Calculated properties

DFT (PBEsol) gives Ti3Ge in Cmcm a R at 589 nm of 55.43 %, a n(589 nm) of 3.190, an extinction coefficient k at 589 nm of 3.328, a n(193 nm) of 1.598 and an extinction coefficient k at 193 nm of 2.697.

DFT (PBEsol) gives CuAl2-type Ta2Ni in I4/mcm a R at 589 nm of 61.06 %, a n(589 nm) of 3.312 and a n(193 nm) of 1.469.

r2SCAN meta-GGA predicts that W2TiTa in Pmma (4/4 SL) has a R at 589 nm of 46.83 %, a n(589 nm) of 2.641, an extinction coefficient k at 589 nm of 2.571, a n(193 nm) of 1.301 and an extinction coefficient k at 193 nm of 3.151.

rVV10 gives GaHf2 in I4/mcm a R at 589 nm of 42.84 %, a n(589 nm) of 3.053, an extinction coefficient k at 589 nm of 2.222, a n(193 nm) of 2.228 and an extinction coefficient k at 193 nm of 2.806.